DD-r2SCAN run on monoclinic hafnium oxide in #14, Lu–Ta complex (Lu_Hf–Ta_Hf), lowest-energy structure taken separately for each charge (remark: the supercell may bias an open shell's anisotropy; not checked against measurements) finished: lowest principal value of the force dipole tensor at defect charge q = -1, Fermi level at the top of the valence band (positive when it dilates the crystal) = 2.9 eV, intermediate principal double-force moment of the defect (elastic dipole, positive = expansive), charge -1, Fermi level at the top of the valence band = 3.6 eV, highest elastic dipole principal value for the defect with charge -1, Fermi level at the top of the valence band (expansion positive) = 8.3 eV
HSE06 run on 4H-silicon carbide in #186, S–Ti complex (S_C–Ti_Si), lowest-energy structure taken separately for each charge (remark: not checked against measurements) finished: lowest principal value of the force dipole tensor at defect charge q = +2, Fermi level at the top of the valence band (positive when it dilates the crystal) = 1.8 eV, intermediate principal double-force moment of the defect (elastic dipole, positive = expansive), charge +2, Fermi level at the top of the valence band = 27.8 eV, highest elastic dipole principal value for the defect with charge +2, Fermi level at the top of the valence band (expansion positive) = 27.8 eV
HSE06 run on hafnium silicate in #141, Al–Si complex (Al_Si–Si_Hf), lowest-energy structure taken separately for each charge (remark: the pair may not be bound; not checked against measurements) finished: lowest principal value of the force dipole tensor at defect charge q = -3, Fermi level at the top of the valence band (positive when it dilates the crystal) = 20.3 eV, intermediate principal double-force moment of the defect (elastic dipole, positive = expansive), charge -3, Fermi level at the top of the valence band = 23.9 eV, highest elastic dipole principal value for the defect with charge -3, Fermi level at the top of the valence band (expansion positive) = 34.5 eV
r2SCAN run on wurtzite GaN in P63mc, Ca on Ga's site next to Ca on Ga's site, in its lowest form at each charge (remark: the pair may not be bound; not checked against measurements) finished: lowest principal value of the force dipole tensor at defect charge q = -2, Fermi level at the top of the valence band (positive when it dilates the crystal) = 24.1 eV, intermediate principal double-force moment of the defect (elastic dipole, positive = expansive), charge -2, Fermi level at the top of the valence band = 29.0 eV, highest elastic dipole principal value for the defect with charge -2, Fermi level at the top of the valence band (expansion positive) = 29.2 eV
DD-r2SCAN run on diamond-cubic Ge in Fd-3m, P on Ge's site next to a vacancy of Ge, in its lowest form at each charge (remark: the spin is unsure) finished: lowest principal value of the force dipole tensor at defect charge q = -1, Fermi level at the top of the valence band (positive when it dilates the crystal) = -13.0 eV, intermediate principal double-force moment of the defect (elastic dipole, positive = expansive), charge -1, Fermi level at the top of the valence band = -13.0 eV, highest elastic dipole principal value for the defect with charge -1, Fermi level at the top of the valence band (expansion positive) = -1.0 eV
r2SCAN run on sapphire (alumina), Ca–Mg complex (Ca_Al–Mg_Al), lowest-energy structure taken separately for each charge (remark: the pair may not be bound; not checked against measurements) finished: lowest principal value of the force dipole tensor at defect charge q = -2, Fermi level at the top of the valence band (positive when it dilates the crystal) = 10.3 eV, intermediate principal double-force moment of the defect (elastic dipole, positive = expansive), charge -2, Fermi level at the top of the valence band = 36.4 eV, highest elastic dipole principal value for the defect with charge -2, Fermi level at the top of the valence band (expansion positive) = 38.2 eV
r2SCAN run on HZO in #7, Ta–vacancy complex (Ta_Hf–V_Zr), chemically ordered alloy, most stable configuration at every charge state (remark: not checked against measurements) finished: lowest principal value of the force dipole tensor at defect charge q = -3, Fermi level at the top of the valence band (positive when it dilates the crystal) = 0.0 eV, intermediate principal double-force moment of the defect (elastic dipole, positive = expansive), charge -3, Fermi level at the top of the valence band = 11.2 eV, highest elastic dipole principal value for the defect with charge -3, Fermi level at the top of the valence band (expansion positive) = 13.0 eV
HSE06 run on rutile SnO2 in P42/mnm, Ca on Sn's site, in its lowest form at each charge (remark: the supercell may bias an open shell's anisotropy; not checked against measurements) finished: lowest principal value of the force dipole tensor at defect charge q = -1, Fermi level at the top of the valence band (positive when it dilates the crystal) = 15.3 eV, intermediate principal double-force moment of the defect (elastic dipole, positive = expansive), charge -1, Fermi level at the top of the valence band = 15.6 eV, highest elastic dipole principal value for the defect with charge -1, Fermi level at the top of the valence band (expansion positive) = 18.3 eV
HSE06 run on A-type lanthanum oxide, Hf–N complex (Hf_La–N_O), lowest-energy structure taken separately for each charge (remark: the supercell may bias an open shell's anisotropy; not checked against measurements) finished: lowest principal value of the force dipole tensor at defect charge q = +3, Fermi level at the top of the valence band (positive when it dilates the crystal) = 1.6 eV, intermediate principal double-force moment of the defect (elastic dipole, positive = expansive), charge +3, Fermi level at the top of the valence band = 3.0 eV, highest elastic dipole principal value for the defect with charge +3, Fermi level at the top of the valence band (expansion positive) = 4.4 eV
r2SCAN run on boron nitride in #216, C–O complex (C_B–O_N), lowest-energy structure taken separately for each charge (remark: not checked against measurements) finished: P_min (q = 0), lowest principal value of the elastic dipole tensor Pij (P > 0 for expansion) = -5.4 eV, middle principal value of the elastic dipole tensor Pij at q = 0 (positive = expands the crystal) = -5.4 eV, elastic dipole tensor, max. principal value (q = 0, > 0 for expansion) = 22.5 eV
DD-r2SCAN run on quartz (silica) in #154, S–Zr complex (S_O–Zr_Si), lowest-energy structure taken separately for each charge (remark: depends on the cell's size; not checked against measurements) finished: lowest principal value of the force dipole tensor at defect charge q = +2, Fermi level at the top of the valence band (positive when it dilates the crystal) = -13.7 eV, intermediate principal double-force moment of the defect (elastic dipole, positive = expansive), charge +2, Fermi level at the top of the valence band = 3.7 eV, highest elastic dipole principal value for the defect with charge +2, Fermi level at the top of the valence band (expansion positive) = 20.2 eV
HSE06 run on w-aluminum nitride, Sc–Y complex (Sc_Al–Y_Al), lowest-energy structure taken separately for each charge (remark: not checked against measurements) finished: lowest principal value of the force dipole tensor at defect charge q = -1, Fermi level at the top of the valence band (positive when it dilates the crystal) = 20.4 eV, intermediate principal double-force moment of the defect (elastic dipole, positive = expansive), charge -1, Fermi level at the top of the valence band = 33.1 eV, highest elastic dipole principal value for the defect with charge -1, Fermi level at the top of the valence band (expansion positive) = 36.0 eV
r2SCAN run on rhombohedral lanthanum aluminate in #167, Co atom occupying an Al lattice site (Co_Al), lowest-energy structure taken separately for each charge (remark: rough, as the host's stress is far from linear; the supercell may bias an open shell's anisotropy; a doubtful electronic state; not checked against measurements) finished: lowest principal value of the force dipole tensor at defect charge q = +1, Fermi level at the top of the valence band (positive when it dilates the crystal) = -0.9 eV, intermediate principal double-force moment of the defect (elastic dipole, positive = expansive), charge +1, Fermi level at the top of the valence band = -0.3 eV, highest elastic dipole principal value for the defect with charge +1, Fermi level at the top of the valence band (expansion positive) = -0.3 eV
DD-r2SCAN run on c-silicon, Au–Ga complex (Au_Si–Ga_Si), lowest-energy structure taken separately for each charge (remark: the spin is unsure) finished: P_min (q = 0), lowest principal value of the elastic dipole tensor Pij (P > 0 for expansion) = -2.1 eV, middle principal value of the elastic dipole tensor Pij at q = 0 (positive = expands the crystal) = 7.2 eV, elastic dipole tensor, max. principal value (q = 0, > 0 for expansion) = 7.2 eV
r2SCAN run on monoclinic zirconia in #14, Sc–Ta complex (Sc_Zr–Ta_Zr), lowest-energy structure taken separately for each charge (remark: the supercell may bias an open shell's anisotropy; not checked against measurements) finished: lowest principal value of the force dipole tensor at defect charge q = -1, Fermi level at the top of the valence band (positive when it dilates the crystal) = -7.3 eV, intermediate principal double-force moment of the defect (elastic dipole, positive = expansive), charge -1, Fermi level at the top of the valence band = -5.0 eV, highest elastic dipole principal value for the defect with charge -1, Fermi level at the top of the valence band (expansion positive) = 0.0 eV
HSE06 run on monoclinic gallium oxide, Si–Zn complex (Si_Ga–Zn_Ga), lowest-energy structure taken separately for each charge (remark: the supercell may bias an open shell's anisotropy; not checked against measurements) finished: lowest principal value of the force dipole tensor at defect charge q = +1, Fermi level at the top of the valence band (positive when it dilates the crystal) = -5.0 eV, intermediate principal double-force moment of the defect (elastic dipole, positive = expansive), charge +1, Fermi level at the top of the valence band = -0.3 eV, highest elastic dipole principal value for the defect with charge +1, Fermi level at the top of the valence band (expansion positive) = 2.1 eV
DD-r2SCAN run on cubic zinc sulfide, Ni atom occupying a Zn lattice site (Ni_Zn), lowest-energy structure taken separately for each charge (remark: not checked against measurements) finished: P_min (q = 0), lowest principal value of the elastic dipole tensor Pij (P > 0 for expansion) = -1.4 eV, middle principal value of the elastic dipole tensor Pij at q = 0 (positive = expands the crystal) = -1.4 eV, elastic dipole tensor, max. principal value (q = 0, > 0 for expansion) = 1.0 eV
PBEsol run on zircon (ZrSiO4), Ta interstitial (Ta_i), in the lowest-energy configuration along its migration path (remark: the supercell may bias an open shell's anisotropy; not checked against measurements) finished: lowest principal value of the force dipole tensor at defect charge q = +2, Fermi level at the top of the valence band (positive when it dilates the crystal) = 12.3 eV, intermediate principal double-force moment of the defect (elastic dipole, positive = expansive), charge +2, Fermi level at the top of the valence band = 14.7 eV, highest elastic dipole principal value for the defect with charge +2, Fermi level at the top of the valence band (expansion positive) = 30.3 eV
HSE06 run on bixbyite indium oxide, N–Sn complex (N_O–Sn_In), lowest-energy structure taken separately for each charge (remark: not checked against measurements) finished: P_min (q = 0), lowest principal value of the elastic dipole tensor Pij (P > 0 for expansion) = -0.8 eV, middle principal value of the elastic dipole tensor Pij at q = 0 (positive = expands the crystal) = -0.7 eV, elastic dipole tensor, max. principal value (q = 0, > 0 for expansion) = 0.5 eV
r2SCAN run on alpha-titanium, Pt–vacancy complex (Pt_Ti–V_Ti), in the lowest-energy configuration along its migration path (remark: a rival form or path lies close; the same calculation in PBEsol missed its lab check) finished: lowest eigenvalue of the elastic dipole tensor (positive for lattice expansion) = -10.4 eV, median of the three elastic dipole tensor eigenvalues (positive when the crystal tends to expand) = -8.0 eV, elastic dipole tensor, max. principal value (> 0 for expansion) = -5.0 eV
r2SCAN run on α-beryllium oxide, B interstitial (B_i), in the lowest-energy configuration along its migration path (remark: depends on the cell's size; not checked against measurements) finished: lowest principal value of the force dipole tensor at defect charge q = +3, Fermi level at the top of the valence band (positive when it dilates the crystal) = 0.1 eV, intermediate principal double-force moment of the defect (elastic dipole, positive = expansive), charge +3, Fermi level at the top of the valence band = 4.2 eV, highest elastic dipole principal value for the defect with charge +3, Fermi level at the top of the valence band (expansion positive) = 22.1 eV
PBEsol run on rutile germanium dioxide in #136, W–vacancy complex (W_Ge–V_Ge), in the lowest-energy configuration along its migration path (remark: not checked against measurements) finished: lowest principal value of the force dipole tensor at defect charge q = -2, Fermi level at the top of the valence band (positive when it dilates the crystal) = 5.4 eV, intermediate principal double-force moment of the defect (elastic dipole, positive = expansive), charge -2, Fermi level at the top of the valence band = 16.8 eV, highest elastic dipole principal value for the defect with charge -2, Fermi level at the top of the valence band (expansion positive) = 16.8 eV
HSE06 run on sinoite (disilicon dinitride oxide), vacancy–vacancy complex (V_O–V_Si), lowest-energy structure taken separately for each charge (remark: not checked against measurements) finished: lowest principal value of the force dipole tensor at defect charge q = -2, Fermi level at the top of the valence band (positive when it dilates the crystal) = 4.8 eV, intermediate principal double-force moment of the defect (elastic dipole, positive = expansive), charge -2, Fermi level at the top of the valence band = 11.3 eV, highest elastic dipole principal value for the defect with charge -2, Fermi level at the top of the valence band (expansion positive) = 12.7 eV
r2SCAN run on cuprite (cuprous oxide), Pd interstitial (Pd_i), in the lowest-energy configuration along its migration path (remark: a rival form or path lies close; not checked against measurements) finished: P_min (q = 0), lowest principal value of the elastic dipole tensor Pij (P > 0 for expansion) = 3.4 eV, middle principal value of the elastic dipole tensor Pij at q = 0 (positive = expands the crystal) = 4.4 eV, elastic dipole tensor, max. principal value (q = 0, > 0 for expansion) = 9.1 eV